Within DFT-HSE06, the (1 0 0) facet of CdZn$_{2}$SSe$_{2}$ [No. 119] (film 6.0 angstroms in thickness) is found to have a surface energy of 0.39 J/m^2. The (0 0 1) facet of Ru$_{5}$Ir$_{6}$Co [No. 71] (film 11.3 angstroms in thickness) was studied in r²SCAN+rVV10 (remark: doubtful: it includes the strain energy of another functional's geometry), where its surface energy equals 3.70 J/m^2. The (1 0 0) facet of Hf$_{5}$CN$_{4}$ [No. 12] (film 9.2 angstroms in thickness) was studied in HSEsol (remark: doubtful: it includes the strain energy of another functional's geometry), where its surface energy equals 2.83 J/m^2. Within BEEF-vdW, the (1 0 1) facet of La$_{5}$Ag$_{4}$Cu [No. 123] (film 14.5 angstroms in thickness) (remark: doubtful: it includes the strain energy of another functional's geometry) is found to have a surface energy of 0.97 J/m^2. The (0 0 1) facet of RuGa$_{2}$ [No. 70] (film 8.7 angstroms in thickness) was studied in DFT-HSE06 (remark: doubtful: it includes the strain energy of another functional's geometry), where its surface energy equals 1.92 J/m^2. Within EAM (force field), the (1 0 0) facet of Fe$_{2}$PtNi [No. 139] (film 7.3 angstroms in thickness) is found to have a surface energy of 2.30 J/m^2. The (11-20) facet of Co$_{2}$PdNi [No. 187] (film 5.1 angstroms in thickness) was studied in vdW-DF2 (remark: doubtful: it includes the strain energy of another functional's geometry), where its surface energy equals 1.46 J/m^2. The (0 0 1) facet of SrAgCrTe$_{3}$ [No. 11] (film 9.4 angstroms in thickness) was studied in PBEsol+SOC (remark: doubtful: it includes the strain energy of another functional's geometry), where its surface energy equals 0.43 J/m^2.